Relaxed structures from a DFT study of Ir on Ga's site in GaAs (F-43m)

They can include metastable forms and reference structures, such as a clean host or a free molecule. Learned potentials proposed many of the starting structures, and made any amorphous part.

A periodic cell (As128Ga127Ir, charge +1, net moment 1 μB), relaxed in HSE06:
256
Lattice="-11.3671 11.3671 11.3671 11.3671 -11.3671 11.3671 11.3671 11.3671 -11.3671" pbc="T T T"
Ga 11.357 8.546 -8.523
Ga 8.535 11.328 -8.535
As 7.101 7.105 -7.101
As 12.793 7.121 -7.112
As 9.949 9.946 -7.089
As 7.124 12.786 -7.124
Ga 5.679 5.68 -5.679
Ga 11.361 5.694 -5.689
Ga 8.517 8.519 -5.672
Ga 5.692 11.36 -5.692
As 7.099 4.259 -4.259
As 12.785 4.272 -4.269
As 4.257 7.096 -4.257
As 9.944 7.104 -4.258
As 7.101 9.945 -4.258
As 4.27 12.789 -4.27
Ga 17.032 2.853 -2.854
Ga 5.682 2.835 -2.835
Ga 11.365 2.846 -2.846
Ga 2.834 5.673 -2.834
Ga 8.521 5.679 -2.838
Ga 14.204 5.688 -2.842
Ga 5.677 8.52 -2.838
Ga 11.364 8.526 -2.836
Ga 2.845 11.367 -2.845
Ga 8.521 11.367 -2.837
Ga 5.683 14.211 -2.844
Ga 2.842 17.061 -2.842
As 7.111 1.42 -1.421
As 12.784 1.423 -1.424
As 4.243 4.237 -1.416
As 9.947 4.263 -1.421
As 15.623 4.264 -1.421
As 1.419 7.101 -1.419
As 7.094 7.095 -1.419
As 12.787 7.106 -1.419
As 4.26 9.946 -1.421
As 9.941 9.945 -1.418
As 1.423 12.79 -1.423
As 7.1 12.791 -1.42
As 4.259 15.637 -1.423
As 1.415 18.491 -1.414
As 1.345 1.346 -1.346
Ga 5.698 0.002 0.005
Ga 11.367 0 0
Ga 17.035 0.002 -0.004
Ga 2.833 2.816 0.037
Ga 8.53 2.842 0.001
Ga 14.203 2.842 0
Ga 19.9 2.817 -0.036
Ga 0 5.682 0
Ga 5.673 5.671 0.006
Ga 11.367 5.684 0
Ga 17.061 5.671 -0.006
Ga 2.839 8.525 0
Ga 8.518 8.521 0.001
Ga 0 11.369 0
Ga 5.679 11.369 -0.001
Ga 2.84 14.213 -0.003
Ga 0 17.056 0
Ir 0 22.648 0.001
As -1.347 1.347 1.346
As 7.113 -1.421 1.423
As 12.785 -1.422 1.426
As 1.444 -1.325 1.445
As 4.285 1.42 1.436
As 9.949 1.423 1.424
As 15.623 1.42 1.422
As 18.49 4.237 1.417
As 1.423 4.263 1.424
As 7.111 4.264 1.421
As 12.786 4.263 1.421
As -1.42 7.101 1.42
As 4.26 7.103 1.42
As 9.946 7.106 1.419
As 1.417 9.946 1.418
As 7.1 9.947 1.418
As -1.424 12.79 1.424
As 4.258 12.791 1.417
As 1.419 15.635 1.419
As -1.415 18.491 1.415
Ga 5.694 -2.839 2.845
Ga 11.366 -2.846 2.849
Ga 8.532 0.002 2.846
Ga 14.204 0 2.846
Ga 0.036 2.816 2.834
Ga 11.369 2.847 2.847
Ga 17.052 2.835 2.836
Ga -2.835 5.673 2.835
Ga 2.849 5.687 2.85
Ga 8.529 5.688 2.842
Ga 14.213 5.68 2.839
Ga -0.001 8.525 2.84
Ga 5.682 8.527 2.839
Ga 11.369 8.526 2.837
Ga -2.846 11.367 2.846
Ga 2.834 11.371 2.835
Ga 8.521 11.369 2.835
Ga -0.003 14.213 2.84
Ga 5.677 14.215 2.835
Ga -2.842 17.061 2.842
Ga 2.839 17.055 2.839
Ga 17.039 -2.848 2.85
Ga 2.903 0.028 2.904
Ga 5.701 2.853 2.854
As -1.417 4.237 4.243
As 7.108 -4.263 4.264
As 12.786 -4.272 4.273
As 4.292 -1.43 4.293
As 9.949 -1.42 4.267
As 15.625 -1.422 4.266
As 1.435 1.42 4.285
As 7.114 1.423 4.271
As 12.787 1.424 4.267
As 4.267 4.264 4.268
As 9.948 4.272 4.27
As 15.635 4.259 4.26
As -4.258 7.096 4.258
As 1.419 7.103 4.261
As 7.103 7.104 4.259
As 12.79 7.104 4.258
As -1.421 9.946 4.261
As 4.251 9.945 4.252
As 9.944 9.946 4.254
As -4.271 12.789 4.271
As 1.417 12.791 4.259
As 7.097 12.79 4.253
As -1.423 15.637 4.26
As 4.259 15.635 4.26
Ga 5.679 -5.679 5.68
Ga 11.361 -5.696 5.694
Ga 2.844 -2.839 5.694
Ga 8.528 -2.84 5.685
Ga 14.205 -2.847 5.69
Ga 0.004 0.002 5.699
Ga 5.703 0.008 5.704
Ga 11.368 0.002 5.688
Ga -2.836 2.835 5.682
Ga 8.532 2.848 5.69
Ga 14.211 2.844 5.684
Ga 2.854 2.853 5.702
Ga -5.68 5.68 5.68
Ga 0.006 5.671 5.673
Ga 5.687 5.688 5.688
Ga 11.373 5.694 5.69
Ga -2.838 8.52 5.677
Ga 2.839 8.527 5.683
Ga 8.522 8.528 5.673
Ga -5.693 11.36 5.693
Ga -0.002 11.369 5.68
Ga 5.663 11.375 5.664
Ga 11.362 11.369 5.669
Ga -2.845 14.211 5.684
Ga 2.834 14.215 5.677
As 4.264 -4.263 7.109
As 9.947 -4.264 7.107
As 1.423 -1.421 7.113
As 7.116 -1.422 7.116
As 12.788 -1.421 7.107
As -1.422 1.42 7.111
As 4.27 1.423 7.115
As 9.95 1.424 7.109
As -4.26 4.259 7.1
As 1.421 4.264 7.111
As 7.107 4.268 7.108
As 12.79 4.27 7.108
As -7.101 7.105 7.101
As -1.42 7.095 7.095
As 4.259 7.104 7.104
As 9.94 7.122 7.113
As -4.259 9.945 7.102
As 1.417 9.947 7.101
As 7.074 9.937 7.075
As 12.785 9.946 7.089
As -7.125 12.786 7.125
As -1.421 12.791 7.101
As 4.252 12.791 7.097
As 9.931 12.788 7.082
As 7.099 15.632 7.1
Ga 8.517 -5.68 8.518
Ga 5.684 -2.84 8.528
Ga 11.367 -2.842 8.528
Ga 2.845 0.002 8.532
Ga 8.532 0.004 8.533
Ga 0 2.842 8.531
Ga 5.69 2.848 8.533
Ga 11.37 2.846 8.527
Ga -2.839 5.68 8.521
Ga 2.842 5.688 8.53
Ga 8.528 5.688 8.529
Ga -5.673 8.519 8.518
Ga 0 8.521 8.519
Ga 5.673 8.528 8.523
Ga 11.376 8.547 8.525
Ga -8.535 11.328 8.535
Ga -2.837 11.367 8.522
Ga 2.835 11.369 8.522
Ga 8.464 11.396 8.464
As 9.943 -7.103 9.944
As 7.106 -4.264 9.948
As 4.266 -1.42 9.95
As 9.949 -1.421 9.95
As 1.424 1.423 9.95
As -1.421 4.263 9.948
As 4.269 4.272 9.949
As 9.948 4.268 9.949
As -4.258 7.104 9.944
As 1.419 7.106 9.947
As 7.113 7.122 9.941
As -7.089 9.946 9.949
As -1.419 9.945 9.942
As 4.254 9.946 9.944
As 9.923 10.044 9.924
As 7.081 12.788 9.932
As 7.108 1.424 9.95
Ga 2.848 -2.846 11.367
Ga 8.527 -2.842 11.368
Ga 0 0 11.367
Ga 5.687 0.002 11.369
Ga -2.847 2.846 11.366
Ga 2.846 2.846 11.369
Ga 8.527 2.846 11.37
Ga -5.69 5.694 11.361
Ga 0 5.684 11.367
Ga 5.689 5.694 11.373
Ga -8.524 8.546 11.358
Ga -2.837 8.526 11.365
Ga 2.836 8.526 11.37
Ga 8.524 8.547 11.377
As 4.272 -4.272 12.787
As 1.425 -1.422 12.786
As 7.106 -1.421 12.788
As -1.424 1.423 12.785
As 4.266 1.424 12.788
As -4.27 4.272 12.786
As 1.421 4.263 12.787
As 7.107 4.27 12.79
As -7.113 7.121 12.794
As -1.419 7.106 12.788
As 4.258 7.104 12.79
As 7.088 9.946 12.786
Ga 5.69 -2.847 14.205
Ga 2.845 0 14.204
Ga -0.001 2.842 14.204
Ga 5.683 2.844 14.212
Ga -2.842 5.688 14.205
Ga 2.838 5.679 14.213
As 4.265 -1.422 15.626
As 1.421 1.42 15.623
As -1.421 4.264 15.623
As 4.259 4.259 15.635
Ga 2.85 -2.848 17.04
Ga -2.854 2.853 17.033
Ga 2.835 2.835 17.052
As 1.416 4.237 18.491
Ga -0.037 2.816 19.901

A periodic cell (As128Ga127Ir, net moment 2 μB), relaxed in r2SCAN:
256
Lattice="-11.3358 11.3358 11.3358 11.3358 -11.3358 11.3358 11.3358 11.3358 -11.3358" pbc="T T T"
As 9.953 12.678 -9.892
Ga 11.318 8.553 -8.53
As 7.084 7.088 -7.084
As 12.747 7.117 -7.109
As 9.906 9.926 -7.073
As 7.065 12.758 -7.063
Ga 5.668 5.668 -5.668
Ga 11.335 5.686 -5.683
Ga 8.497 8.501 -5.66
Ga 5.655 11.334 -5.654
As 7.09 4.254 -4.254
As 12.752 4.262 -4.261
As 4.249 7.081 -4.249
As 9.92 7.087 -4.249
As 7.079 9.918 -4.244
As 4.242 12.755 -4.24
Ga 5.675 2.836 -2.838
Ga 11.337 2.839 -2.84
Ga 2.836 5.661 -2.83
Ga 8.504 5.668 -2.833
Ga 14.171 5.669 -2.835
Ga 5.664 8.499 -2.829
Ga 11.338 8.503 -2.831
Ga 2.828 11.335 -2.827
Ga 8.499 11.337 -2.83
Ga 5.663 14.174 -2.829
Ga 2.829 17.016 -2.831
As 7.089 1.418 -1.419
As 12.752 1.419 -1.42
As 4.258 4.249 -1.419
As 15.587 4.248 -1.418
As 9.921 4.251 -1.417
As 1.415 7.076 -1.414
As 7.087 7.085 -1.416
As 12.755 7.084 -1.416
As 4.247 9.917 -1.413
As 9.919 9.92 -1.416
As 1.414 12.756 -1.413
As 7.081 12.755 -1.414
As 4.245 15.595 -1.415
Ga 5.672 0.003 0
Ga 11.337 0 0.001
Ga 17 -0.003 0.003
Ir 22.647 0.022 -0.023
Ga 2.843 2.82 -0.003
Ga 8.505 2.833 -0.001
Ga 14.169 2.832 0
Ga 19.86 2.788 0.008
Ga 0.004 5.651 0.005
Ga 5.671 5.667 0.001
Ga 11.337 5.668 0.001
Ga 17.016 5.652 0
Ga 2.831 8.496 0.001
Ga 8.502 8.503 0.001
Ga 0 11.335 0
Ga 5.664 11.336 0.002
Ga 2.831 14.176 0.002
As 7.088 -1.416 1.418
As 12.751 -1.419 1.421
As 18.415 -1.417 1.421
As 1.376 -1.302 1.374
As 4.266 1.424 1.422
As 9.92 1.415 1.418
As 15.584 1.416 1.419
As 1.416 4.229 1.417
As 12.753 4.25 1.417
As 18.437 4.227 1.421
As 7.09 4.252 1.417
As -1.415 7.076 1.416
As 4.248 7.079 1.417
As 9.92 7.086 1.416
As 1.416 9.916 1.416
As 7.082 9.918 1.417
As -1.414 12.756 1.415
As 4.248 12.756 1.417
As 1.414 15.597 1.414
Ga 5.666 -2.829 2.834
Ga 11.336 -2.839 2.841
Ga 16.999 -2.834 2.835
Ga 2.842 0.024 2.842
Ga 8.505 -0.002 2.837
Ga 14.168 0 2.838
Ga -0.005 2.819 2.843
Ga 5.678 2.838 2.84
Ga 11.337 2.832 2.835
Ga 16.999 2.832 2.839
Ga -2.831 5.661 2.837
Ga 2.83 5.656 2.83
Ga 8.505 5.668 2.833
Ga 14.17 5.667 2.833
Ga 0 8.496 2.832
Ga 5.664 8.499 2.832
Ga 11.337 8.503 2.833
Ga -2.827 11.334 2.828
Ga 2.831 11.337 2.831
Ga 8.499 11.336 2.833
Ga 0.001 14.176 2.831
Ga 5.664 14.175 2.833
Ga -2.831 17.016 2.829
Ga 2.828 17.018 2.828
Ga 19.808 -0.001 2.86
As 9.92 4.249 4.25
As -4.25 7.081 4.25
As 1.417 7.078 4.248
As 7.082 7.082 4.246
As 12.753 7.085 4.248
As -1.414 9.917 4.248
As 4.246 9.917 4.247
As 9.917 9.919 4.248
As -4.241 12.755 4.242
As 1.416 12.756 4.248
As 7.081 12.755 4.249
As -1.415 15.596 4.245
As 4.246 15.597 4.247
As 7.082 -4.25 4.251
As 12.751 -4.262 4.261
As 4.252 -1.414 4.253
As 9.92 -1.42 4.256
As 15.582 -1.419 4.256
As 1.422 1.423 4.266
As 7.091 1.416 4.255
As 12.752 1.417 4.255
As 4.252 4.249 4.253
As -1.419 4.25 4.259
As 15.584 4.252 4.253
Ga 5.668 -5.668 5.668
Ga 2.833 -2.829 5.666
Ga 8.503 -2.839 5.672
Ga 14.167 -2.838 5.672
Ga 0 0.003 5.672
Ga 5.671 0.002 5.672
Ga 11.336 -0.001 5.673
Ga -2.838 2.837 5.675
Ga 2.839 2.838 5.678
Ga 8.505 2.834 5.671
Ga 14.167 2.836 5.672
Ga -5.669 5.668 5.669
Ga 0 5.667 5.672
Ga 5.667 5.668 5.668
Ga 11.336 5.668 5.665
Ga -2.83 8.499 5.665
Ga 2.831 8.499 5.665
Ga 8.499 8.499 5.662
Ga -5.654 11.334 5.655
Ga 0.001 11.336 5.665
Ga 5.661 11.338 5.662
Ga -2.829 14.174 5.663
Ga 2.832 14.175 5.664
Ga 8.502 14.166 5.669
As 4.25 -4.25 7.083
As 9.919 -4.261 7.091
As 1.418 -1.416 7.088
As 7.088 -1.42 7.088
As 12.751 -1.42 7.09
As -1.42 1.418 7.089
As 4.255 1.416 7.091
As 9.921 1.418 7.089
As -4.254 4.254 7.091
As 1.416 4.252 7.091
As 7.084 4.25 7.085
As 12.752 4.257 7.088
As -7.084 7.088 7.084
As -1.417 7.085 7.088
As 4.246 7.083 7.083
As 9.914 7.083 7.077
As -4.245 9.919 7.08
As 1.416 9.918 7.083
As 7.073 9.911 7.074
As 9.917 12.742 7.085
As -7.064 12.758 7.066
As -1.414 12.755 7.081
As 4.249 12.755 7.082
As 7.085 15.582 7.086
Ga 8.509 -5.687 8.509
Ga 5.672 -2.839 8.503
Ga 11.336 -2.841 8.505
Ga 2.837 -0.002 8.505
Ga 8.504 0 8.505
Ga -0.001 2.833 8.505
Ga 5.671 2.834 8.505
Ga 11.335 2.839 8.505
Ga -2.834 5.668 8.505
Ga 2.833 5.668 8.505
Ga 8.499 5.671 8.499
Ga -5.66 8.5 8.497
Ga 0.001 8.503 8.503
Ga 5.661 8.498 8.499
Ga 11.321 8.517 8.493
Ga -8.476 11.333 8.473
Ga -2.831 11.337 8.499
Ga 2.833 11.336 8.499
Ga 8.49 11.325 8.491
Ga 5.668 14.166 8.503
As 9.928 -7.113 9.929
As 7.091 -4.261 9.919
As 4.256 -1.42 9.921
As 9.92 -1.421 9.92
As 1.418 1.415 9.92
As 7.089 1.418 9.921
As 4.25 4.249 9.92
As -1.418 4.251 9.922
As 9.919 4.259 9.92
As -4.249 7.087 9.921
As 1.416 7.086 9.921
As 7.077 7.083 9.914
As 12.743 7.105 9.914
As -7.072 9.925 9.907
As -1.416 9.92 9.919
As 4.248 9.919 9.918
As 9.933 9.946 9.932
As 7.084 12.742 9.918
As -9.891 12.675 9.955
Ga 2.84 -2.839 11.336
Ga 8.505 -2.841 11.337
Ga 0 0 11.337
Ga 5.672 -0.001 11.337
Ga -2.84 2.839 11.337
Ga 2.834 2.832 11.337
Ga 8.505 2.839 11.336
Ga -5.682 5.686 11.335
Ga 0 5.668 11.338
Ga 5.665 5.668 11.336
Ga 11.334 5.684 11.334
Ga -2.832 8.503 11.338
Ga 2.833 8.503 11.337
Ga 8.493 8.518 11.322
Ga -8.529 8.552 11.319
As -7.108 7.116 12.748
As 9.914 7.106 12.743
As 4.26 -4.261 12.751
As 1.421 -1.419 12.752
As 7.089 -1.42 12.751
As -1.421 1.419 12.753
As 4.255 1.417 12.752
As 1.417 4.25 12.753
As -4.261 4.262 12.752
As 7.087 4.257 12.752
As -1.416 7.084 12.755
As 4.248 7.085 12.754
Ga 5.672 -2.838 14.167
Ga 2.837 0 14.168
Ga 0 2.832 14.17
Ga 5.672 2.836 14.168
Ga -2.836 5.669 14.171
Ga 2.833 5.667 14.171
As 4.255 -1.419 15.583
As 1.418 1.416 15.584
As -1.418 4.247 15.588
As 4.252 4.252 15.585
Ga 2.835 -2.834 16.999
Ga 0.002 -0.003 17
Ga 2.838 2.831 17
Ga -0.001 5.651 17.017
As 1.42 -1.417 18.415
As 1.42 4.226 18.439
Ga 0.007 2.786 19.862

A periodic cell (As128Ga127Ir), relaxed in r2SCAN:
256
Lattice="-11.3358 11.3358 11.3358 11.3358 -11.3358 11.3358 11.3358 11.3358 -11.3358" pbc="T T T"
Ga 8.556 11.365 -8.512
As 9.92 9.924 -7.075
As 7.105 12.761 -7.09
Ga 8.503 8.499 -5.664
Ga 14.163 8.506 -5.675
Ga 5.683 11.334 -5.676
As 15.583 7.086 -4.258
As 4.261 12.748 -4.258
As 9.917 7.08 -4.248
As 7.086 9.915 -4.248
As 12.75 9.917 -4.248
Ga 8.495 5.66 -2.833
Ga 14.179 5.661 -2.836
Ga 5.664 8.497 -2.834
Ga 11.337 8.495 -2.832
Ga 8.503 11.333 -2.831
Ga 5.668 14.166 -2.83
As 4.21 4.223 -1.407
As 9.916 4.245 -1.419
As 15.605 4.241 -1.421
As 7.072 7.072 -1.417
As 12.758 7.076 -1.418
As 4.251 9.919 -1.419
As 9.917 9.911 -1.416
As 7.086 12.751 -1.415
As 4.25 15.578 -1.416
Ga 2.765 2.8 0.019
Ga 8.493 2.827 -0.005
Ga 14.183 2.828 -0.004
Ga 0.002 5.676 0.008
Ga 5.645 5.65 -0.002
Ga 11.338 5.659 -0.004
Ga 2.831 8.505 -0.003
Ga 8.496 8.492 -0.002
Ga 14.174 8.495 -0.002
Ga 5.668 11.335 -0.001
Ga 11.334 11.335 -0.001
Ga 2.831 14.164 0
Ga 5.645 17.019 -0.001
Ga 2.765 19.869 -0.021
As 1.293 21.364 1.305
As 18.477 -1.405 1.402
As 4.229 1.419 1.419
As 9.913 1.406 1.406
As 15.604 1.412 1.412
As 7.074 4.243 1.41
As 12.759 4.241 1.408
As 1.412 4.273 1.442
As -1.418 7.093 1.421
As 4.25 7.091 1.413
As 9.918 7.076 1.41
As 1.417 9.921 1.419
As 7.087 9.918 1.413
As 12.753 9.914 1.413
As -1.419 12.749 1.422
As 4.251 12.75 1.417
As 1.414 15.581 1.416
As 4.21 18.446 1.404
As -1.271 1.506 1.506
Ga 2.765 0.019 2.8
Ga 8.493 -0.005 2.827
Ga 14.183 -0.004 2.828
Ga 5.656 2.832 2.832
Ga 11.34 2.812 2.812
Ga 17.013 2.834 2.834
Ga -2.837 5.685 2.845
Ga 2.839 5.686 2.841
Ga 8.497 5.658 2.822
Ga 14.176 5.66 2.824
Ga -0.001 8.507 2.84
Ga 5.668 8.503 2.828
Ga 11.335 8.494 2.826
Ga -2.84 11.336 2.842
Ga 2.838 11.336 2.838
Ga 8.503 11.336 2.829
Ga 0.001 14.166 2.838
Ga 5.664 14.173 2.831
Ga -2.833 16.998 2.834
Ga 2.827 17.008 2.827
Ga -0.026 19.867 2.802
Ga 0.006 2.95 2.95
As 4.21 -1.407 4.223
As 9.916 -1.419 4.245
As 15.605 -1.421 4.241
As 7.074 1.41 4.243
As 12.759 1.408 4.24
As 9.912 4.216 4.216
As 15.591 4.247 4.247
As 7.078 7.077 4.237
As 12.755 7.071 4.236
As 9.918 9.913 4.241
As 7.086 12.754 4.246
As 4.247 15.591 4.248
As 1.409 18.445 4.224
As 1.412 1.442 4.273
As -1.437 4.327 4.327
As 4.247 4.253 4.253
As -4.258 7.096 4.256
As 1.419 7.098 4.262
As -1.418 9.923 4.257
As 4.26 9.921 4.255
As -4.264 12.75 4.262
As 1.422 12.752 4.257
As -1.419 15.582 4.254
As -4.245 18.418 4.251
Ga 11.34 5.617 5.617
Ga 8.499 8.488 5.648
Ga 14.175 8.492 5.648
Ga 8.495 -2.833 5.66
Ga 14.179 -2.836 5.661
Ga 0.002 0.008 5.675
Ga 5.645 -0.002 5.65
Ga 11.338 -0.004 5.659
Ga -2.836 2.845 5.685
Ga 2.839 2.841 5.685
Ga 8.497 2.822 5.658
Ga 14.176 2.823 5.66
Ga -5.668 5.667 5.667
Ga 0.004 5.716 5.716
Ga 5.667 5.666 5.666
Ga -2.839 8.511 5.675
Ga 2.84 8.51 5.674
Ga 0.002 11.337 5.674
Ga 5.683 11.335 5.673
Ga 11.338 11.326 5.658
Ga -2.841 14.167 5.674
Ga 2.843 14.169 5.672
Ga -5.669 17.002 5.667
Ga -0.004 17.015 5.654
As 9.899 7.005 7.005
As 15.583 -4.258 7.086
As 9.917 -4.248 7.079
As 7.072 -1.417 7.072
As 12.758 -1.418 7.076
As -1.418 1.42 7.093
As 4.25 1.413 7.091
As 9.918 1.41 7.076
As 7.078 4.237 7.077
As 12.755 4.235 7.071
As -4.258 4.256 7.096
As 1.419 4.262 7.098
As -1.424 7.117 7.117
As 4.255 7.086 7.086
As 15.583 7.08 7.08
As -4.262 9.923 7.09
As 1.423 9.925 7.093
As 7.104 9.908 7.088
As 12.748 9.891 7.061
As 9.92 12.745 7.072
As -1.42 12.752 7.088
As 4.269 12.754 7.092
As -4.265 15.579 7.09
As 1.419 15.593 7.076
Ga 11.343 8.381 8.381
Ga 11.309 -8.533 8.531
Ga 8.503 -5.664 8.499
Ga 14.163 -5.675 8.506
Ga 5.664 -2.834 8.497
Ga 11.337 -2.832 8.495
Ga 2.831 -0.003 8.504
Ga 8.496 -0.002 8.492
Ga 14.174 -0.002 8.495
Ga -0.001 2.84 8.507
Ga 5.668 2.828 8.503
Ga 11.335 2.826 8.494
Ga 8.499 5.648 8.488
Ga 14.175 5.648 8.492
Ga -2.839 5.675 8.511
Ga 2.84 5.674 8.51
Ga -5.68 8.502 8.502
Ga 0.004 8.521 8.521
Ga 5.677 8.5 8.5
Ga -2.842 11.339 8.506
Ga 2.847 11.338 8.506
Ga 8.555 11.304 8.509
Ga -5.693 14.162 8.507
Ga 0.001 14.172 8.498
Ga 5.704 14.156 8.513
As 10.062 9.823 9.824
As 9.92 -7.074 9.924
As 7.086 -4.248 9.915
As 12.75 -4.248 9.917
As 4.251 -1.419 9.919
As 9.917 -1.416 9.912
As 1.417 1.419 9.921
As 7.086 1.413 9.918
As 12.753 1.413 9.914
As 9.918 4.24 9.913
As -1.418 4.257 9.923
As 4.26 4.255 9.921
As -4.262 7.09 9.923
As 1.423 7.093 9.925
As 7.104 7.087 9.908
As 12.748 7.06 9.892
As -7.106 9.915 9.915
As -1.423 9.927 9.927
As 4.268 9.922 9.922
As -4.267 12.749 9.92
As 7.141 12.738 9.931
As 1.423 12.754 9.916
As 12.628 -10.031 10.029
Ga 5.683 -5.676 11.334
Ga 8.503 -2.831 11.333
Ga 5.668 -0.001 11.335
Ga 11.334 -0.001 11.335
Ga -2.84 2.841 11.336
Ga 2.838 2.838 11.336
Ga 8.503 2.829 11.336
Ga 0.002 5.674 11.337
Ga 5.683 5.673 11.335
Ga 11.338 5.658 11.326
Ga -2.842 8.506 11.339
Ga 2.847 8.505 11.338
Ga 8.555 8.509 11.305
Ga -5.693 11.335 11.335
Ga 0.003 11.335 11.334
Ga 5.699 11.335 11.335
Ir 11.119 11.331 11.332
Ga 8.556 -8.512 11.365
As 4.261 -4.258 12.749
As -1.418 1.422 12.75
As 9.92 7.072 12.745
As -4.267 9.92 12.749
As 7.105 -7.09 12.761
As 7.086 -1.415 12.751
As 4.251 1.417 12.751
As 7.086 4.246 12.754
As -4.264 4.262 12.75
As 1.422 4.257 12.752
As -1.42 7.088 12.752
As 4.269 7.092 12.754
As 1.423 9.916 12.753
Ga 5.668 -2.83 14.166
Ga 2.831 0 14.165
Ga 0.001 2.838 14.166
Ga 5.664 2.831 14.173
Ga -2.841 5.674 14.167
Ga 2.843 5.672 14.169
Ga -5.692 8.507 14.162
Ga 0.001 8.498 14.172
Ga 5.704 8.513 14.155
As 4.249 -1.416 15.578
As 1.414 1.416 15.581
As 4.247 4.247 15.591
As -1.419 4.254 15.582
As -4.265 7.09 15.579
As 1.419 7.076 15.593
Ga 5.645 -0.001 17.019
Ga -2.833 2.834 16.998
Ga 2.827 2.827 17.008
Ga -5.669 5.667 17.002
Ga -0.004 5.654 17.015
As 4.21 1.404 18.447
As 1.409 4.224 18.445
As -4.245 4.251 18.418
Ga 2.765 -0.021 19.87
